orthorhombic B2PN (Pmc21) | GFN1-xTB (tight binding) | energy of mixing ΔE_mix (reference states: BN and BP, both in space group P63mc): 373.1 meV per atom
monoclinic B4PN3 (Cm) | GGA-PBE (remark: doubtful: it includes the strain energy of another functional's geometry) | energy of mixing ΔE_mix (reference states: BN and BP, both in space group P63mc): 471.8 meV per atom